DFT results

a-Al2O3 slab with 7.2 surface OH per nm², reaction O-H* + Ti(NMe2)4 → O-Ti(NMe2)3* + HNMe2 (Ti(NMe2)4 = tetrakis(dimethylamido)titanium), at a gas pressure of 10 Pa, in a 1.11 nm² simulation cell / transition-state theory on r2SCAN+rVV10 (remark: this method missed its lab check on sticking probabilities; one patch of a glass that a learned potential made; other bonds change too; the slab has a lower form) / log10 of the net rate per site in s⁻¹, ignoring competing reactions (150 °C) 4.2 / log10 of the net rate per site in s⁻¹, ignoring competing reactions (250 °C) 4.1 / log10 of the net rate per site in s⁻¹, ignoring competing reactions (350 °C) 3.0 / log10 of the net rate per site in s⁻¹, ignoring competing reactions (450 °C) 1.7
baddeleyite-type HfO2, point defect Ti_i, total magnetization (μB): 0 for q = 0, 1 for q = -1 / HSE06 (remark: the spin is unsure; a lower electronic state was found; the host also self-traps holes; such energies were too low in their lab check) / vertical emission energy if radiative (hole capture at charge -1) 4.31 eV
Si(CH3)2(ads) on W(110) / rev-vdW-DF2 / net Bader charge on the adsorbate -0.19 e / work function change on adsorption (one adsorbate per 1.14 nm²) -0.48 eV / highest harmonic wavenumber of the adsorbate 3021 cm-1
quartz (O2Si) in P3221, #154, point defect Cu_i / HSE06 (remark: a lower state may be missing; less sure for a partly filled d or f shell; the host's gap may be too narrow; this method missed its lab check) / transition level above valence band (+2/+1) 1.46 eV / transition level below conduction band (+2/+1) 6.36 eV / transition level above valence band (+1/-1) 6.16 eV / transition level below conduction band (+1/-1) 1.66 eV
wurtzite Al0.67Sc0.33N with Zn on 6.25% of the cation sites and compensating vacancies on 2.08% of the N sites, no applied stress, one quasirandom Al29Sc16Zn3N47 supercell, single-domain homogeneous reversal by way of the h-BN-type structure / r2SCAN+rVV10 / volume per cation site (at the transition state) 22.32 Å³ / c/a ratio (at the transition state) 1.300 / calculated band gap (at the transition state) 0.73 eV
β-Si3N4(0001) with 6.0 NH2 and 6.0 NH per nm², Ga atom (in C2H6Ga; bonded to 2 C, and to N of the surface) of the adsorbed product of the step N-H* + GaMe3 → N-GaMe2* + CH4, coverage 0.67 per nm² / r2SCAN+rVV10 (remark: the product may have lower forms) / shortest bond length Ga-C 1.95 Å / longest bond length Ga-C 1.96 Å / bond length Ga-N (to the surface) 1.82 Å / height above the adsorbate-free surface's top heavy atom 1.8 Å
[Ce(H3SiO4)(OH)(H2O)6]⁺ dissolved in water, square antiprismatic, doublet, ligand bound by 1 O, protonated at O ×3; ligand, in any protonation state: silicate / ωB97M-V/SMD//B3LYP-D4 with no outer waters / Wiberg bond order from Ce to the ligand's O 0.64 / Wiberg bond order from Ce to hydroxide 0.57 / lowest Wiberg bond order from Ce to water 0.23 / highest Wiberg bond order from Ce to water 0.27
Ni2Si in Pnma, #62, 0.2 atomic percent excess nickel / PBEsol + dilute-defect thermodynamics (remark: the same calculation in r2SCAN missed its lab check on diffusion in compounds) / effective activation energy at 300 °C of diffusion by the Ni vacancy, formation plus migration (along c) 2.33 eV / effective activation energy at 300 °C of diffusion by the Si antisite-vacancy pair, formation plus migration (along c) 5.68 eV / effective activation energy at 300 °C of diffusion by the Ni interstitial, formation plus migration (along c) 3.40 eV / effective activation energy at 300 °C of diffusion by the Si interstitial, formation plus migration (along c) 5.75 eV
substitutional Pt on the Te site in freestanding 2H-MoTe2 monolayer / rev-vdW-DF2 (remark: a lower bound, as the guest's own compounds aren't counted; not checked against measurements) / formation energy when neutral (Mo-rich, with Pt from fcc Pt) 1.87 eV / formation energy when neutral (Te-rich, with Pt from fcc Pt) 2.14 eV
SiH3(NMe2) adsorbed on fluorinated monoclinic ZrO2(-111), with 18.0 F per nm², adsorbed as the whole molecule, 0.75 per square nanometre / rev-vdW-DF2//r2SCAN+rVV10 (remark: not checked against measurements; the surface is metastable, as it has a lower form; a bond of the surface opens) / adsorption energy (negative if bound) -0.60 eV
aqueous conversion of [Mn(C6H5N3)(H2O)5]²⁺ (octahedral, sextet, ligand bound by 1 ring N, protonated at ring N) to [Mn(C6H5N3)(H2O)6]²⁺ (pentagonal bipyramidal, sextet, ligand bound by 1 ring N, protonated at ring N), balanced by liquid water; ligand, in any protonation state: benzotriazole / PBE0-D3(BJ)/SMD//B3LYP-D4 with no outer waters (remark: not checked against measurements) / standard Gibbs energy change at 25 °C 27.9 kJ/mol
clean (100) surface of TiN, reaction BuSH → SH* + C4H9* (BuSH = butanethiol), surface cell area 1.16 nm² / rev-vdW-DF2//r2SCAN+rVV10 (remark: r2SCAN+rVV10 missed its lab check on barriers) / activation barrier (from the adsorbed state) 1.05 eV / transition-state energy (relative to the separated reactants) 0.12 eV
AlCl3 adsorbed on hydroxylated β-Ga2O3(010), with 5.8 terminal OH and 5.8 bridging OH per nm², coverage 0.73 per nm², intact / RPBE-D3//r2SCAN+rVV10 (remark: not checked against measurements; at best metastable, as a reacted form is lower in r2SCAN+rVV10) / adsorption energy (against half a free Al2Cl6 molecule) -1.37 eV
CH3CNCH3* + O* → CH3NCCH2* + OH* on Ru(10-11) / harmonic transition-state theory on RPBE//rev-vdW-DF2 / log10 of the forward rate constant in s⁻¹ (200 °C, per site at unit coverages) -0.3 / log10 of the forward rate constant in s⁻¹ (300 °C, per site at unit coverages) 1.9 / log10 of the forward rate constant in s⁻¹ (400 °C, per site at unit coverages) 3.5 / log10 of the backward rate constant in s⁻¹ (300 °C, per site at unit coverages) 5.9
free-standing (11-20) film of 4 cation layers cut from hexagonal (P-3m1) La2O3, clean slab, indexed to a 3.9 × 3.9 × 6.1 Å bulk cell / r2SCAN+rVV10 (remark: not checked against measurements) / surface energy (mean of both faces) 1.29 J/m² / energy relative to the bulk hexagonal (P-3m1) phase 831.6 meV per cation / magnitude of the difference between its faces' vacuum levels 0.00 eV
8-formula-unit perovskite BaTiO3 cell containing 2 Al in place of Ti and 1 vacant O site, lowest-energy arrangement identified, zero stress, space group P4mm / r2SCAN+rVV10 (remark: not checked against measurements) / mean bond length of Ba 2.812 Å / shortest bond of Ba 2.759 Å / effective coordination number of Ba 11.4 / largest displacement of Ba from its ideal site 0.08 Å / mean bond length of Ti 1.962 Å / shortest bond of Ti 1.833 Å
wurtzite GaN, point defect Ir_i, total magnetization (μB): 0 for q = +1, 1 for q = 0 / HSE06 (remark: a lower electronic state was found; such values missed their lab check) / emission width at 0 K (hole capture at charge 0) 0.31 eV
solid In(Me)3, crystalline molecular solid, P42/n symmetry, primitive-cell Z = 8 / rev-vdW-DF2 (remark: this method missed its lab check on differences between like compounds; melting and decomposition are ignored; this method overstates metal-organics' vapor pressures, on average over tenfold; the crystal has an imaginary mode; a very soft mode may overstate the entropy and pressure; this functional's sublimation energies depend on the pseudopotentials) / log10 of the vapor pressure in Pa (-75 °C) -1.7 / log10 of the vapor pressure in Pa (-25 °C) 1.6 / log10 of the vapor pressure in Pa (25 °C) 3.8 / sublimation temperature at a vapor pressure of 1 Torr 258 K
Si-I, point defect Zn_i, neutral point defects, number density 1·10²⁰ cm⁻³ / PBEsol (partly with r2SCAN force constants) + T-matrix and Boltzmann transport (remark: the same calculation in r2SCAN missed its lab check; from a small supercell, whose images affect the defect strongly) / lattice thermal conductivity at 200 K 93.6 W/(m K) / lattice thermal conductivity at 400 K 49.7 W/(m K) / lattice thermal conductivity at 600 K 34.7 W/(m K)
gaseous CrOCl2, name: dichlorooxochromium / ωB97M-V//ωB97X-D3(BJ) (remark: spin-contaminated) / change in the cation's energy on relaxing from the neutral's geometry -0.27 eV
scission of CH3CCH* into CH2CCH* and H* on the (011) face of PtSi terminated by Si (axes b < a < c) / r2SCAN+rVV10//rev-vdW-DF2 (remark: the same calculation in rev-vdW-DF2 missed its lab check; no saddle, as the path falls straight to the products) / energy of the proposed path's top above the adsorbed reactant 1.54 eV / energy of the proposed path's top relative to the gas-phase reactant -1.00 eV
a shorted capacitor of tetragonal (P4mm) PbTiO3 (001) between V(001) electrodes, 16 cation planes thick, ending in TiO2 below and PbO above, bcc V strained to fit the film, abrupt single-domain model, polarized away from the top interface / LDA on r2SCAN+rVV10 geometries (remark: not checked against measurements; the electrode is strained by up to 7.9%; sensitive to the k-mesh; carriers spilled into the film in r2SCAN+rVV10, so barriers and fields reflect a pinned band edge, not the interface) / out-of-plane electric field in the film (negative if it opposes the polarization) -1.0 MV/cm
vitreous Si4O5N2, reaction Si-N + NH3 → Si-NH2 + H-N of one molecule with one Si-N bond, at one 1.76 Å bond picked as typical, with the attacked Si bonded to 3 O and 1 N, and the leaving N to 3 Si at angles of 111° and 119° to the bond, with the molecule beside it, before it reacts / r2SCAN+rVV10 (remark: a learned potential made the glass) / distance from the attacked Si to the leaving N 1.76 Å / distance from the attacked Si to the molecule's N 3.69 Å / distance from the molecule's N to the transferred H 1.02 Å / distance from the leaving N to the transferred H 2.77 Å
MoO2Cl2* → MoOCl2* + O* on Mo(321) precovered with 10.8 O/nm², supercell area of 1.11 nm² / harmonic transition-state theory on rev-vdW-DF2 (remark: this method missed its lab check on clean surfaces' barriers; the layer rearranges into a higher form than its reference, and a lower one may exist; an adsorbed state may be short-lived; the barrier may be far too high, as the path may not begin at the reactant's lowest pose; the saddle has no imaginary mode on a rigid slab; an earlier saddle may be higher; may be too fast, as any rise to the separated fragments isn't counted) / log10 of the forward rate constant in s⁻¹ (200 °C) 4.9 / log10 of the forward rate constant in s⁻¹ (300 °C) 6.3 / log10 of the forward rate constant in s⁻¹ (400 °C) 7.3